## orthorhombic InGa2AlAs4 [No. 38], -3% uniaxial deformation along [100]
r2SCAN+D4 results
volume: 23.5 Å³ per atom

## monoclinic GeSiN2O [No. 8]
PET-MAD-S 1.6+D3(BJ) (machine-learned potential) results
mean lattice thermal conductivity at 300 K: 69.75 W/(m K)
mean lattice thermal conductivity at 300 K with a single isotope of each element: 75.05 W/(m K)